Simulation summary

| crystal | case | functional | remark | result |
|---|---|---|---|---|
| the gas-phase protolysis Ir(CH2CHCH2)(CO)3 + HCOOH → Ir(HCOO)(CO)3 + CH3CHCH2 | - | ωB97X-D3(BJ) | - | activation entropy at 298 K and 1 bar (from separated reactants, singlet path) -161.4 J/(mol K); zero-point contribution to the activation enthalpy (from separated reactants, singlet path) -10.8 kJ/mol |
| gas-phase addition Mo((CH3)3CN)2(N(CH3)2)2 + H2O → Mo((CH3)3CNH)((CH3)3CN)(N(CH3)2)2(OH) | - | ωB97X-D3(BJ) | - | activation entropy at 298 K and 1 bar (from separated reactants, singlet path) -187.2 J/(mol K); zero-point contribution to the activation enthalpy (from separated reactants, singlet path) 3.6 kJ/mol |
| O-transfer channel of the gas-phase MoO2I2 + CO reaction leading to MoOI2 + CO2 | - | ωB97X-D3(BJ) | - | activation entropy at 298 K and 1 bar (from separated reactants, singlet path) -150.9 J/(mol K); zero-point contribution to the activation enthalpy (from separated reactants, singlet path) 5.6 kJ/mol |
| the gas-phase reaction HfCpCl3 + Si(OH)2(OSiH3)2 → Hf(OSi(OH)(OSiH3)2)CpCl2 + HCl | second reactant: a molecular model of a geminal silanol; surface modeled: silica | ωB97X-D3(BJ) | - | activation entropy at 298 K and 1 bar (from separated reactants, singlet path) -227.6 J/(mol K); zero-point contribution to the activation enthalpy (from separated reactants, singlet path) -5.6 kJ/mol |
| the gas-phase silylation Ti(CH3)Cl3 + SiH4 → Ti(SiH3)(CH3)Cl2 + HCl | - | ωB97X-D3(BJ) | - | activation entropy at 298 K and 1 bar (from separated reactants, singlet path) -137.0 J/(mol K); zero-point contribution to the activation enthalpy (from separated reactants, singlet path) 0.5 kJ/mol |
| gas-phase reaction SiCl(CH3)3 + SiH(OSiH3)3 → SiH(CH3)3 + SiCl(OSiH3)3 | second reactant: a molecular model of a hydride; surface modeled: silica | ωB97X-D3(BJ) | - | activation entropy at 298 K and 1 bar (from separated reactants, singlet path) -196.4 J/(mol K); zero-point contribution to the activation enthalpy (from separated reactants, singlet path) 5.6 kJ/mol |
| vapor-phase conversion of Co(CO)2(NO) into CoHCl(CO)2(NO) via HCl oxidative addition | - | ωB97X-D3(BJ) | spin-contaminated | activation entropy at 298 K and 1 bar (from separated reactants, singlet path) -140.5 J/(mol K); zero-point contribution to the activation enthalpy (from separated reactants, singlet path) 1.7 kJ/mol |
| gas-phase abstraction Ru(C2H5)Cp(CO)2 + NH2 → Ru(C2H4)Cp(CO)2 + NH3 | - | ωB97X-D3(BJ) | - | activation entropy at 298 K and 1 bar (from separated reactants, doublet path) -137.5 J/(mol K); zero-point contribution to the activation enthalpy (from separated reactants, doublet path) -3.1 kJ/mol |
| Si(CH3)3(N(CH3)2) + AlCl3 → SiCl(CH3)2(N(CH3)2) + Al(CH3)Cl2 (gas phase, ligand exchange) | - | ωB97X-D3(BJ) | - | activation entropy at 298 K and 1 bar (from separated reactants, singlet path) -184.0 J/(mol K); zero-point contribution to the activation enthalpy (from separated reactants, singlet path) 5.6 kJ/mol |
| gas-phase reaction CoCp(CO)2 + Si(OH)(NH2)3 → Co(OSi(NH2)3)(CO)2 + CpH | second reactant: a molecular model of a silanol on nitride; surface modeled: silicon nitride | ωB97X-D3(BJ) | another of the model's groups binds in the highest saddle, which may lie too low | activation entropy at 298 K and 1 bar (from separated reactants, singlet path) -202.9 J/(mol K); zero-point contribution to the activation enthalpy (from separated reactants, singlet path) -9.1 kJ/mol |
| gas-phase reaction MoH2Cp2 + cyclo[OSiH2OSiH2] → MoH(OSiH2OSiH3)Cp2 | second reactant: a molecular model of a siloxane ring of two Si; surface modeled: silica | ωB97X-D3(BJ) | - | activation entropy at 298 K and 1 bar (from separated reactants, singlet path) -153.0 J/(mol K); zero-point contribution to the activation enthalpy (from separated reactants, singlet path) 0.9 kJ/mol |
| gas-phase oxidative addition MoCp2 + H2 → MoH2Cp2 | - | ωB97X-D3(BJ) | - | activation entropy at 298 K and 1 bar (from separated reactants, triplet path) -106.0 J/(mol K); zero-point contribution to the activation enthalpy (from separated reactants, triplet path) 9.8 kJ/mol |